Relaxed structures from a DFT study of the reaction O-H* + ZrCl4 → O-ZrCl3* + HCl (first ligand exchange) on hydroxylated anatase TiO2(001), with 4.7 terminal OH per nm²

They can include metastable forms and reference structures, such as a clean host or a free molecule. Learned potentials proposed many of the starting structures, and made any amorphous part.

A slab (Cl4H12O78Ti36Zr), relaxed in r2SCAN+rVV10 with the first 63 atoms held:
131
Lattice="11.3252 0 0 0 11.3252 0 0 0 27.5" pbc="T T F"
H 8.209 0.358 6
H 1.219 0.565 6.51
H 5.074 3.08 6.616
O 7.602 0.597 6.709
H 11.316 2.146 6.725
O 0.296 0.587 6.818
O 3.492 0.589 6.821
H 3.692 1.567 6.768
H 7.426 2.144 6.76
O 11.254 3.138 6.788
O 4.137 3.077 6.883
O 7.269 3.125 6.881
O 0.017 5.879 7.621
O 3.733 5.895 7.627
O 7.56 5.909 7.598
O 11.28 9.149 7.622
O 3.805 9.166 7.598
O 7.571 9.197 7.658
Ti 11.31 4.165 8.206
Ti 3.755 10.856 8.22
Ti 7.536 10.867 8.233
Ti 3.772 4.221 8.28
Ti 7.527 4.213 8.252
Ti 11.322 10.812 8.269
Ti -0.001 7.499 8.414
Ti 3.772 7.538 8.405
Ti 7.549 7.511 8.417
O 5.666 11.151 8.643
O 1.909 3.917 8.657
O 9.411 4.004 8.693
O 9.453 11.131 8.65
O 5.644 4.198 8.778
O 5.663 7.532 8.775
O 9.434 7.519 8.785
O 1.884 7.566 8.78
O 1.871 10.9 8.752
O 3.765 3.738 10.233
O 7.541 3.722 10.218
O 11.323 3.737 10.187
O 7.551 11.246 10.197
O 11.315 11.25 10.237
O 3.781 11.277 10.204
O 3.774 7.502 10.328
O 7.546 7.479 10.333
O 11.324 7.494 10.337
Ti 1.874 3.714 10.639
Ti 9.431 3.734 10.633
Ti 5.655 11.305 10.639
Ti 9.438 11.298 10.65
Ti 5.659 3.75 10.664
Ti 1.887 7.501 10.727
Ti 5.658 7.518 10.728
Ti 9.437 7.509 10.728
Ti 1.89 11.271 10.658
O 1.876 1.839 11.058
O 5.665 1.846 11.059
O 9.434 1.844 11.06
O 1.883 5.615 11.093
O 5.657 5.631 11.125
O 9.435 5.617 11.103
O 1.894 9.389 11.119
O 5.66 9.404 11.093
O 9.427 9.398 11.096
O 1.855 11.273 12.621
O 5.678 11.296 12.626
O 9.45 11.304 12.646
O 1.864 3.712 12.677
O 5.659 3.729 12.691
O 9.446 3.734 12.685
O 1.879 7.49 12.704
O 5.637 7.522 12.691
O 9.452 7.524 12.66
Ti 1.888 9.387 13.04
Ti 5.659 9.419 13.031
Ti 9.432 9.429 13.027
Ti 1.876 1.807 13.098
Ti 5.668 1.851 13.089
Ti 9.448 1.881 13.123
Ti 1.871 5.563 13.132
Ti 5.646 5.602 13.111
Ti 9.432 5.628 13.107
O 3.771 9.446 13.433
O 7.55 9.393 13.426
O 11.322 9.4 13.428
O 3.778 1.826 13.494
O 7.563 1.827 13.537
O 7.536 5.622 13.518
O 11.319 1.857 13.615
O 3.754 5.616 13.56
O 11.321 5.598 13.615
O 1.9 1.349 14.959
O 5.66 1.61 15.034
O 9.416 6.126 14.967
O 1.884 9.41 14.993
O 5.661 9.424 14.976
O 9.435 9.416 14.983
O 9.441 1.758 15.106
O 1.868 5.714 15.128
O 5.656 5.862 15.065
Ti 11.322 9.403 15.327
Ti 3.773 9.406 15.356
Ti 7.548 9.417 15.35
Ti 3.773 1.352 15.452
Ti 7.538 1.435 15.512
Ti 3.777 6.048 15.528
Ti 7.544 6.133 15.467
Ti 0.009 1.488 15.592
Ti 11.301 5.999 15.574
O 0.003 11.095 16.045
O 3.739 7.725 16.099
O 11.323 7.714 16.05
O 7.583 11.092 16.108
O 7.506 7.811 16.159
O 3.812 11.01 16.17
H 1.882 2.716 16.743
O 0.892 2.818 16.706
O 10.451 4.714 16.745
O 3.546 2.527 16.761
H 9.461 4.812 16.799
O 7.791 4.983 16.8
H 3.839 3.481 16.924
H 7.492 4.028 16.934
O 7.359 2.509 16.994
O 3.952 4.992 17.021
H 7.957 2.259 17.723
H 3.343 5.237 17.745
Cl 10.075 1.597 18.095
Cl 1.289 5.898 18.215
Zr 0.031 3.747 18.475
Cl 1.747 2.889 19.845
Cl 9.6 4.489 19.863

A slab (Cl4H12O78Ti36Zr), relaxed in r2SCAN+rVV10 with the first 63 atoms held:
131
Lattice="11.3252 0 0 0 11.3252 0 0 0 27.5" pbc="T T F"
H 8.209 0.358 6
H 1.219 0.565 6.51
H 5.074 3.08 6.616
O 7.602 0.597 6.709
H 11.316 2.146 6.725
O 0.296 0.587 6.818
O 3.492 0.589 6.821
H 3.692 1.567 6.768
H 7.426 2.144 6.76
O 11.254 3.138 6.788
O 4.137 3.077 6.883
O 7.269 3.125 6.881
O 0.017 5.879 7.621
O 3.733 5.895 7.627
O 7.56 5.909 7.598
O 11.28 9.149 7.622
O 3.805 9.166 7.598
O 7.571 9.197 7.658
Ti 11.31 4.165 8.206
Ti 3.755 10.856 8.22
Ti 7.536 10.867 8.233
Ti 3.772 4.221 8.28
Ti 7.527 4.213 8.252
Ti 11.322 10.812 8.269
Ti -0.001 7.499 8.414
Ti 3.772 7.538 8.405
Ti 7.549 7.511 8.417
O 5.666 11.151 8.643
O 1.909 3.917 8.657
O 9.411 4.004 8.693
O 9.453 11.131 8.65
O 5.644 4.198 8.778
O 5.663 7.532 8.775
O 9.434 7.519 8.785
O 1.884 7.566 8.78
O 1.871 10.9 8.752
O 3.765 3.738 10.233
O 7.541 3.722 10.218
O 11.323 3.737 10.187
O 7.551 11.246 10.197
O 11.315 11.25 10.237
O 3.781 11.277 10.204
O 3.774 7.502 10.328
O 7.546 7.479 10.333
O 11.324 7.494 10.337
Ti 1.874 3.714 10.639
Ti 9.431 3.734 10.633
Ti 5.655 11.305 10.639
Ti 9.438 11.298 10.65
Ti 5.659 3.75 10.664
Ti 1.887 7.501 10.727
Ti 5.658 7.518 10.728
Ti 9.437 7.509 10.728
Ti 1.89 11.271 10.658
O 1.876 1.839 11.058
O 5.665 1.846 11.059
O 9.434 1.844 11.06
O 1.883 5.615 11.093
O 5.657 5.631 11.125
O 9.435 5.617 11.103
O 1.894 9.389 11.119
O 5.66 9.404 11.093
O 9.427 9.398 11.096
O 1.841 11.275 12.626
O 5.675 11.289 12.614
O 9.461 11.306 12.649
O 1.865 3.715 12.679
O 5.656 3.728 12.694
O 9.445 3.737 12.678
O 1.891 7.492 12.702
O 5.645 7.52 12.695
O 9.438 7.525 12.659
Ti 1.89 9.388 13.041
Ti 5.66 9.414 13.032
Ti 9.435 9.43 13.029
Ti 1.863 1.808 13.111
Ti 5.66 1.837 13.084
Ti 9.45 1.883 13.12
Ti 1.876 5.563 13.127
Ti 5.655 5.595 13.117
Ti 9.429 5.625 13.093
O 7.552 9.41 13.429
O 11.322 9.39 13.432
O 3.773 9.452 13.434
O 3.768 1.828 13.489
O 7.561 1.828 13.53
O 7.54 5.614 13.527
O 11.311 1.879 13.638
O 3.759 5.62 13.569
O 11.324 5.616 13.579
O 1.899 1.37 14.978
O 5.659 1.496 14.993
O 9.427 6.12 14.959
O 1.887 9.415 14.991
O 5.663 9.42 14.978
O 9.438 9.419 14.988
O 9.418 1.802 15.098
O 1.86 5.728 15.139
O 5.669 5.833 15.082
Ti 0 9.425 15.332
Ti 3.774 1.33 15.441
Ti 3.775 9.401 15.36
Ti 7.549 9.426 15.351
Ti 7.548 1.445 15.5
Ti 3.778 6.045 15.527
Ti 11.294 6.045 15.532
Ti 7.554 6.123 15.484
Ti 11.323 1.534 15.638
O 0.005 11.123 16.027
O 0.025 7.737 16.073
O 3.748 7.719 16.101
O 7.513 7.805 16.147
O 7.574 11.101 16.107
O 3.804 10.994 16.187
O 0.945 2.946 16.641
O 3.68 2.514 16.75
H 1.918 2.796 16.661
O 7.885 5.013 16.843
O 7.184 2.585 16.906
H 3.875 3.502 16.899
H 9.557 4.941 16.929
O 10.554 4.894 16.863
H 7.583 4.058 16.959
O 3.932 4.979 17.016
H 6.414 2.427 17.468
H 3.32 5.229 17.744
Cl 10.109 1.734 17.905
Zr 0.175 3.79 18.506
Cl 1.487 5.882 18.528
Cl 1.825 2.627 19.732
Cl 9.784 4.394 19.999

A slab (Cl4H12O78Ti36Zr), relaxed in r2SCAN+rVV10 with the first 63 atoms held:
131
Lattice="11.3252 0 0 0 11.3252 0 0 0 27.5" pbc="T T F"
H 8.209 0.358 6
H 1.219 0.565 6.51
H 5.074 3.08 6.616
O 7.602 0.597 6.709
H 11.316 2.146 6.725
O 0.296 0.587 6.818
O 3.492 0.589 6.821
H 3.692 1.567 6.768
H 7.426 2.144 6.76
O 11.254 3.138 6.787
O 4.137 3.077 6.883
O 7.269 3.125 6.881
O 0.017 5.879 7.621
O 3.733 5.895 7.627
O 7.56 5.909 7.598
O 11.28 9.149 7.622
O 3.805 9.166 7.598
O 7.571 9.197 7.658
Ti 11.31 4.165 8.206
Ti 3.755 10.856 8.22
Ti 7.536 10.867 8.233
Ti 3.772 4.221 8.28
Ti 7.527 4.213 8.252
Ti 11.322 10.812 8.269
Ti -0.001 7.499 8.414
Ti 3.772 7.538 8.405
Ti 7.549 7.511 8.417
O 5.666 11.151 8.643
O 1.909 3.917 8.657
O 9.411 4.004 8.693
O 9.453 11.131 8.65
O 5.644 4.198 8.778
O 5.663 7.532 8.775
O 9.434 7.519 8.785
O 1.884 7.566 8.78
O 1.871 10.9 8.752
O 3.765 3.738 10.233
O 7.541 3.722 10.218
O 11.323 3.737 10.187
O 7.551 11.246 10.197
O 11.315 11.25 10.237
O 3.781 11.277 10.204
O 3.774 7.502 10.328
O 7.546 7.479 10.333
O 11.324 7.494 10.337
Ti 1.874 3.714 10.639
Ti 9.431 3.734 10.633
Ti 5.655 11.305 10.639
Ti 9.438 11.298 10.65
Ti 5.659 3.75 10.664
Ti 1.887 7.501 10.727
Ti 5.658 7.518 10.728
Ti 9.437 7.509 10.728
Ti 1.89 11.271 10.658
O 1.876 1.839 11.058
O 5.665 1.846 11.059
O 9.434 1.844 11.06
O 1.883 5.615 11.093
O 5.657 5.631 11.125
O 9.435 5.617 11.103
O 1.894 9.389 11.119
O 5.66 9.404 11.093
O 9.427 9.398 11.096
O 5.624 11.283 12.592
O 9.444 11.297 12.637
O 1.869 3.725 12.672
O 5.669 3.722 12.692
O 9.428 3.727 12.68
O 1.886 7.512 12.673
O 5.669 7.516 12.706
O 9.421 7.511 12.688
O 1.885 11.296 12.657
Ti 1.883 9.415 13.042
Ti 5.647 9.406 13.032
Ti 9.432 9.415 13.03
Ti 5.632 1.818 13.07
Ti 1.873 1.863 13.105
Ti 9.432 1.865 13.096
Ti 1.886 5.614 13.102
Ti 5.668 5.579 13.127
Ti 9.447 5.602 13.125
O 3.767 9.414 13.439
O 11.318 9.398 13.428
O 7.54 9.458 13.425
O 7.542 1.815 13.494
O 11.312 1.819 13.547
O 3.754 1.863 13.527
O 3.792 5.625 13.539
O 11.323 5.61 13.538
O 7.544 5.63 13.581
O 5.651 1.331 14.933
O 1.902 6.009 14.992
O 1.878 9.415 14.992
O 9.425 9.389 14.977
O 5.656 9.476 14.981
O 1.878 1.696 15.093
O 9.402 1.7 15.083
O 5.654 5.691 15.15
O 9.45 5.842 15.076
Ti 7.54 9.422 15.336
Ti 11.315 9.406 15.348
Ti 7.522 1.39 15.435
Ti 3.767 9.421 15.365
Ti 3.784 1.401 15.499
Ti 11.32 1.438 15.524
Ti 7.563 6.032 15.541
Ti 0.02 6.09 15.522
Ti 3.781 6.067 15.504
O 7.477 7.723 16.033
O 0.003 7.789 16.133
O 3.825 7.751 16.103
O 7.596 11.058 16.132
O 11.283 11.089 16.098
O 3.715 11.047 16.166
O 7.068 2.637 16.707
O 4.156 2.523 16.825
H 6.115 2.631 16.946
O 0.255 5.045 16.924
O 3.393 4.952 16.914
O 11.269 2.516 16.998
H 3.861 3.476 16.956
H 0.159 4.049 16.989
H 7.536 4.051 16.982
O 7.74 5.04 17.101
H 2.482 4.997 17.252
H 10.594 2.465 17.701
Cl 9.256 7.35 18.657
Cl 9.125 3.242 19.213
Zr 8.093 5.416 19.325
Cl 5.741 5.545 19.373
Cl 8.441 5.647 21.631

A slab (Cl4H12O78Ti36Zr), relaxed in r2SCAN+rVV10 with the first 63 atoms held:
131
Lattice="11.3252 0 0 0 11.3252 0 0 0 27.5" pbc="T T F"
H 8.209 0.358 6
H 1.219 0.565 6.51
H 5.074 3.08 6.616
O 7.602 0.597 6.709
H 11.316 2.146 6.725
O 0.296 0.587 6.818
O 3.492 0.589 6.821
H 3.692 1.567 6.768
H 7.426 2.144 6.76
O 11.254 3.138 6.788
O 4.137 3.077 6.883
O 7.269 3.125 6.881
O 0.017 5.879 7.621
O 3.733 5.895 7.627
O 7.56 5.909 7.598
O 11.28 9.149 7.622
O 3.805 9.166 7.598
O 7.571 9.197 7.658
Ti 11.31 4.165 8.206
Ti 3.755 10.856 8.22
Ti 7.536 10.867 8.233
Ti 3.772 4.221 8.28
Ti 7.527 4.213 8.252
Ti 11.322 10.812 8.269
Ti -0.001 7.499 8.414
Ti 3.772 7.538 8.405
Ti 7.549 7.511 8.417
O 9.453 11.131 8.65
O 5.666 11.151 8.643
O 1.91 3.917 8.657
O 9.411 4.004 8.693
O 5.644 4.198 8.778
O 5.663 7.532 8.775
O 9.434 7.519 8.785
O 1.884 7.566 8.78
O 1.871 10.9 8.752
O 3.765 3.738 10.233
O 7.541 3.722 10.218
O 11.323 3.737 10.187
O 7.551 11.246 10.197
O 11.315 11.25 10.237
O 3.781 11.277 10.204
O 3.774 7.502 10.328
O 7.546 7.479 10.333
O 11.324 7.494 10.337
Ti 1.874 3.714 10.639
Ti 9.431 3.734 10.633
Ti 5.655 11.305 10.639
Ti 9.438 11.298 10.65
Ti 5.659 3.75 10.664
Ti 1.887 7.501 10.727
Ti 5.658 7.518 10.728
Ti 9.437 7.51 10.728
Ti 1.89 11.271 10.658
O 1.876 1.839 11.058
O 5.665 1.846 11.06
O 9.434 1.844 11.06
O 1.883 5.615 11.093
O 5.657 5.632 11.125
O 9.435 5.617 11.103
O 1.894 9.389 11.119
O 5.66 9.404 11.093
O 9.427 9.398 11.096
O 1.897 11.291 12.642
O 5.636 11.284 12.591
O 9.44 11.3 12.638
O 1.883 3.725 12.666
O 5.654 3.729 12.691
O 9.434 3.733 12.678
O 1.877 7.501 12.704
O 5.673 7.519 12.707
O 9.414 7.521 12.679
Ti 1.886 9.406 13.042
Ti 5.653 9.408 13.034
Ti 9.425 9.419 13.028
Ti 1.892 1.845 13.091
Ti 5.647 1.821 13.068
Ti 9.444 1.872 13.093
Ti 1.882 5.585 13.124
Ti 5.658 5.582 13.137
Ti 9.424 5.611 13.112
O 3.77 9.431 13.434
O 11.314 9.443 13.426
O 7.542 9.482 13.438
O 0 1.835 13.523
O 7.553 1.834 13.495
O 3.773 1.868 13.509
O 11.32 5.626 13.536
O 7.531 5.621 13.569
O 3.773 5.659 13.573
O 5.662 1.329 14.929
O 1.904 1.603 15.038
O 9.43 5.932 15.025
O 9.429 9.34 14.987
O 1.882 9.457 14.982
O 5.65 9.461 14.986
O 9.423 1.717 15.077
O 1.868 5.682 15.107
O 5.658 5.661 15.156
Ti 7.543 9.436 15.349
Ti 11.311 9.422 15.332
Ti 7.54 1.429 15.434
Ti 3.767 9.424 15.353
Ti 0.021 1.434 15.492
Ti 3.798 1.39 15.478
Ti 11.315 6.051 15.511
Ti 3.77 6.015 15.558
Ti 7.55 6.033 15.553
O 0.127 7.731 16.006
O 7.418 7.72 16.004
O 3.75 7.705 16.055
O 7.603 11.08 16.118
O 11.272 11.08 16.097
O 3.74 11.032 16.166
O 7.074 2.747 16.617
O 4.093 2.551 16.772
O 0.132 2.569 16.888
H 6.133 2.743 16.882
H 3.859 3.498 17.01
H 11.292 4.147 17.034
H 7.694 4.16 17.101
O 3.69 5.033 17.12
O 7.947 5.128 17.144
O 11.011 5.108 17.078
H 10.813 2.467 17.647
H 3.277 5.346 17.934
Cl 9.462 7.756 18.295
Cl 9.355 2.922 18.864
Zr 9.481 5.421 18.865
Cl 0.092 5.469 20.217
Cl 7.756 5.554 20.449

A slab (Cl3H11O78Ti36Zr), relaxed in r2SCAN+rVV10 with the first 63 atoms held:
129
Lattice="11.3252 0 0 0 11.3252 0 0 0 27.5" pbc="T T F"
H 8.209 0.358 6
H 1.219 0.565 6.51
H 5.074 3.08 6.616
O 7.602 0.597 6.709
H 11.316 2.146 6.725
O 0.296 0.587 6.818
O 3.492 0.589 6.821
H 3.692 1.567 6.768
H 7.426 2.144 6.76
O 11.254 3.138 6.788
O 4.137 3.077 6.883
O 7.269 3.125 6.881
O 0.017 5.879 7.621
O 3.733 5.895 7.627
O 7.56 5.909 7.598
O 11.28 9.149 7.622
O 3.805 9.166 7.598
O 7.571 9.197 7.658
Ti 11.31 4.165 8.206
Ti 3.755 10.856 8.22
Ti 7.536 10.867 8.233
Ti 3.772 4.221 8.28
Ti 7.527 4.213 8.252
Ti 11.322 10.812 8.269
Ti -0.001 7.499 8.414
Ti 3.772 7.538 8.405
Ti 7.549 7.511 8.417
O 5.666 11.151 8.643
O 1.909 3.917 8.657
O 9.411 4.004 8.693
O 9.453 11.131 8.65
O 5.644 4.198 8.778
O 5.663 7.532 8.775
O 9.434 7.519 8.785
O 1.884 7.566 8.78
O 1.871 10.9 8.752
O 3.765 3.738 10.233
O 7.541 3.722 10.218
O 11.323 3.737 10.187
O 7.551 11.246 10.197
O 11.315 11.25 10.237
O 3.781 11.277 10.204
O 3.774 7.502 10.328
O 7.546 7.479 10.333
O 11.324 7.494 10.337
Ti 1.874 3.714 10.639
Ti 9.431 3.734 10.633
Ti 5.655 11.305 10.639
Ti 9.438 11.298 10.65
Ti 5.659 3.75 10.664
Ti 1.887 7.501 10.727
Ti 5.658 7.518 10.728
Ti 9.437 7.509 10.728
Ti 1.89 11.271 10.658
O 1.876 1.839 11.058
O 5.665 1.846 11.059
O 9.434 1.844 11.06
O 1.883 5.615 11.093
O 5.657 5.631 11.125
O 9.435 5.617 11.103
O 1.894 9.389 11.119
O 5.66 9.404 11.093
O 9.427 9.398 11.096
O 1.925 11.286 12.638
O 5.654 11.295 12.631
O 9.405 11.292 12.621
O 1.876 3.72 12.67
O 5.664 3.736 12.691
O 9.434 3.723 12.679
O 1.873 7.504 12.698
O 5.659 7.524 12.684
O 9.444 7.514 12.695
Ti 1.893 9.402 13.039
Ti 5.659 9.42 13.031
Ti 9.428 9.408 13.027
Ti 1.911 1.84 13.088
Ti 9.415 1.845 13.088
Ti 5.662 1.864 13.086
Ti 1.884 5.586 13.118
Ti 5.657 5.62 13.133
Ti 9.428 5.585 13.117
O 3.774 9.383 13.437
O 7.545 9.398 13.428
O 11.323 9.479 13.422
O 0 1.821 13.5
O 3.787 1.842 13.52
O 7.538 1.831 13.519
O 11.316 5.649 13.536
O 3.758 5.617 13.557
O 7.556 5.629 13.56
O 1.907 1.571 15.026
O 9.419 1.569 15.024
O 1.881 9.444 14.991
O 5.661 9.408 14.989
O 9.437 9.449 14.977
O 5.665 1.638 15.058
O 1.848 5.768 15.087
O 9.462 5.756 15.099
O 5.655 5.913 15.052
Ti 7.548 9.389 15.348
Ti 11.322 9.488 15.326
Ti 0.003 1.478 15.435
Ti 3.773 9.378 15.355
Ti 3.789 1.384 15.507
Ti 7.54 1.388 15.506
Ti 3.765 6.041 15.545
Ti 7.542 6.055 15.548
Ti 11.31 6.066 15.503
O 11.318 7.749 16.004
O 3.722 7.76 16.139
O 7.597 7.773 16.135
O 3.781 11.05 16.127
O 7.548 11.054 16.133
O 11.316 11.113 16.125
O 11.322 2.839 16.592
O 3.796 4.999 16.945
O 3.766 2.436 16.999
O 7.57 2.466 16.977
H 7.452 4.046 17.039
O 7.489 5.038 16.966
H 3.851 4.01 17.056
O 0.033 5.341 17.317
H 3.274 2.102 17.775
H 8.111 2.289 17.764
H 0.3 6.053 17.919
Zr 0.214 3.487 18.44
Cl 1.55 1.569 19.036
Cl 9.462 3.071 19.482
Cl 1.451 4.974 19.863

A slab (Cl3H11O78Ti36Zr), relaxed in r2SCAN+rVV10 with the first 63 atoms held:
129
Lattice="11.3252 0 0 0 11.3252 0 0 0 27.5" pbc="T T F"
H 8.209 0.358 6
H 1.219 0.565 6.51
H 5.074 3.08 6.616
O 7.602 0.597 6.709
H 11.316 2.146 6.725
O 0.296 0.587 6.818
O 3.492 0.589 6.821
H 3.692 1.567 6.768
H 7.426 2.144 6.76
O 11.254 3.138 6.788
O 4.137 3.077 6.883
O 7.269 3.125 6.881
O 0.017 5.879 7.621
O 3.733 5.895 7.627
O 7.56 5.909 7.598
O 11.28 9.149 7.622
O 3.805 9.166 7.598
O 7.571 9.197 7.658
Ti 11.31 4.165 8.206
Ti 3.755 10.856 8.22
Ti 7.536 10.867 8.233
Ti 3.772 4.221 8.28
Ti 7.527 4.213 8.252
Ti 11.322 10.812 8.269
Ti -0.001 7.499 8.414
Ti 3.772 7.538 8.405
Ti 7.549 7.511 8.417
O 5.666 11.151 8.643
O 1.909 3.917 8.657
O 9.411 4.004 8.693
O 9.453 11.131 8.65
O 5.644 4.198 8.778
O 5.663 7.532 8.775
O 9.434 7.519 8.785
O 1.884 7.566 8.78
O 1.871 10.9 8.752
O 3.765 3.738 10.233
O 7.541 3.722 10.218
O 11.323 3.737 10.187
O 7.551 11.246 10.197
O 11.315 11.25 10.237
O 3.781 11.277 10.204
O 3.774 7.502 10.328
O 7.546 7.479 10.333
O 11.324 7.494 10.337
Ti 1.874 3.714 10.639
Ti 9.431 3.734 10.633
Ti 5.655 11.305 10.639
Ti 9.438 11.298 10.65
Ti 5.659 3.75 10.664
Ti 1.887 7.501 10.727
Ti 5.658 7.518 10.728
Ti 9.437 7.509 10.728
Ti 1.89 11.271 10.658
O 1.876 1.839 11.058
O 5.665 1.846 11.059
O 9.434 1.844 11.06
O 1.883 5.615 11.093
O 5.657 5.631 11.125
O 9.435 5.617 11.103
O 1.894 9.389 11.119
O 5.66 9.404 11.093
O 9.427 9.398 11.096
O 1.917 11.286 12.63
O 5.665 11.296 12.628
O 9.4 11.291 12.621
O 1.877 3.723 12.671
O 5.663 3.739 12.692
O 9.434 3.73 12.679
O 1.883 7.506 12.7
O 5.648 7.524 12.687
O 9.446 7.511 12.694
Ti 1.893 9.403 13.039
Ti 5.658 9.419 13.03
Ti 9.427 9.41 13.027
Ti 1.908 1.834 13.084
Ti 9.408 1.849 13.084
Ti 5.662 1.856 13.092
Ti 1.887 5.582 13.118
Ti 5.658 5.611 13.127
Ti 9.433 5.588 13.123
O 3.774 9.441 13.439
O 7.544 9.401 13.428
O 11.322 9.486 13.421
O 7.541 1.847 13.516
O 11.318 1.827 13.486
O 3.786 1.86 13.525
O 0 5.652 13.548
O 3.76 5.637 13.553
O 7.552 5.64 13.567
O 1.889 1.503 14.993
O 5.678 1.589 15.042
O 9.418 1.554 15.017
O 1.88 9.425 14.992
O 5.66 9.374 14.988
O 9.436 9.403 14.976
O 1.87 5.738 15.108
O 9.463 5.746 15.105
O 5.64 5.866 15.073
Ti 7.546 9.368 15.348
Ti 11.32 9.469 15.325
Ti 0.002 1.455 15.412
Ti 3.773 9.422 15.359
Ti 3.775 1.407 15.508
Ti 7.539 1.37 15.504
Ti 11.317 6.045 15.522
Ti 3.774 6.068 15.54
Ti 7.546 6.036 15.557
O 0.005 7.727 16.012
O 3.71 7.74 16.116
O 7.584 7.75 16.143
O 7.558 11.031 16.125
O 11.295 11.09 16.112
O 3.797 11.029 16.157
O 0.028 2.848 16.537
O 3.728 2.51 16.856
O 7.578 2.442 16.983
H 3.841 3.498 16.986
H 7.47 4.025 17.05
O 7.491 5.017 16.973
O 3.819 5.039 17.051
O 0.042 5.334 17.329
H 8.097 2.25 17.778
H 3.369 5.242 17.89
H 0.222 6.067 17.934
Zr 0.306 3.404 18.391
Cl 1.235 1.339 19.069
Cl 9.528 3.366 19.464
Cl 1.919 4.797 19.58

A slab (Cl3H11O78Ti36Zr), relaxed in r2SCAN+rVV10 with the first 63 atoms held:
129
Lattice="11.3252 0 0 0 11.3252 0 0 0 27.5" pbc="T T F"
H 8.209 0.358 6
H 1.219 0.565 6.51
H 5.074 3.08 6.616
O 7.602 0.597 6.709
H 11.316 2.146 6.725
O 0.296 0.587 6.818
O 3.492 0.589 6.821
H 3.692 1.567 6.768
H 7.426 2.144 6.76
O 11.254 3.138 6.788
O 4.137 3.077 6.883
O 7.269 3.125 6.881
O 0.017 5.879 7.621
O 3.733 5.895 7.627
O 7.56 5.909 7.598
O 11.28 9.149 7.622
O 3.805 9.166 7.598
O 7.571 9.197 7.658
Ti 11.31 4.165 8.206
Ti 3.755 10.856 8.22
Ti 7.536 10.867 8.233
Ti 3.772 4.221 8.28
Ti 7.527 4.213 8.252
Ti 11.322 10.812 8.269
Ti -0.001 7.499 8.414
Ti 3.772 7.538 8.405
Ti 7.549 7.511 8.417
O 5.666 11.151 8.643
O 1.909 3.917 8.657
O 9.411 4.004 8.693
O 9.453 11.131 8.65
O 5.644 4.198 8.778
O 5.663 7.532 8.775
O 9.434 7.519 8.785
O 1.884 7.566 8.78
O 1.871 10.9 8.752
O 3.765 3.738 10.233
O 7.541 3.722 10.218
O 11.323 3.737 10.187
O 7.551 11.246 10.197
O 11.315 11.25 10.237
O 3.781 11.277 10.204
O 3.774 7.502 10.328
O 7.546 7.479 10.333
O 11.324 7.494 10.337
Ti 1.874 3.714 10.639
Ti 9.431 3.734 10.633
Ti 5.655 11.305 10.639
Ti 9.438 11.298 10.65
Ti 5.659 3.75 10.664
Ti 1.887 7.501 10.727
Ti 5.658 7.518 10.728
Ti 9.437 7.509 10.728
Ti 1.89 11.271 10.658
O 1.876 1.839 11.058
O 5.665 1.846 11.059
O 9.434 1.844 11.06
O 1.883 5.615 11.093
O 5.657 5.631 11.125
O 9.435 5.617 11.103
O 1.894 9.389 11.119
O 5.66 9.404 11.093
O 9.427 9.398 11.096
O 1.897 11.281 12.632
O 5.668 11.295 12.626
O 9.423 11.294 12.635
O 1.881 3.722 12.671
O 5.651 3.734 12.692
O 9.438 3.734 12.684
O 1.884 7.496 12.703
O 5.641 7.519 12.693
O 9.441 7.52 12.667
Ti 1.889 9.4 13.041
Ti 5.654 9.418 13.032
Ti 9.432 9.418 13.027
Ti 1.897 1.827 13.094
Ti 5.663 1.847 13.102
Ti 9.442 1.862 13.102
Ti 1.876 5.573 13.117
Ti 5.646 5.601 13.12
Ti 9.425 5.61 13.095
O 3.773 9.438 13.435
O 7.546 9.402 13.427
O 11.322 9.438 13.428
O -0.001 1.839 13.515
O 7.555 1.844 13.533
O 3.783 1.852 13.528
O 7.535 5.623 13.535
O 0.003 5.632 13.553
O 3.748 5.633 13.576
O 1.89 1.471 14.997
O 5.678 1.565 15.036
O 9.436 6.015 14.989
O 1.884 9.421 14.988
O 5.661 9.4 14.983
O 9.434 9.364 14.98
O 9.44 1.626 15.059
O 5.656 5.82 15.089
O 1.845 5.696 15.163
Ti 7.548 9.383 15.345
Ti 11.322 9.406 15.342
Ti 3.771 9.41 15.359
Ti 0.017 1.389 15.488
Ti 3.775 1.385 15.513
Ti 7.548 1.388 15.504
Ti 3.773 6.044 15.545
Ti 7.546 6.08 15.502
Ti 11.303 6.056 15.515
O 0.051 7.728 16.091
O 3.726 7.723 16.104
O 7.521 7.766 16.148
O 11.283 11.029 16.137
O 7.584 11.05 16.118
O 3.794 11.01 16.17
O 0.181 2.511 16.85
O 3.74 2.476 16.869
O 7.824 4.999 16.882
O 7.508 2.467 16.988
H 3.869 3.462 16.994
H 7.634 4.021 16.984
O 3.888 5.006 17.042
O 10.722 5.05 17.026
H 9.736 5.028 17.054
H 3.329 5.231 17.814
H 7.842 2.201 17.857
Zr 0.207 3.549 18.495
Cl 1.636 5.421 19.075
Cl 9.393 3.47 19.507
Cl 1.366 1.949 19.779
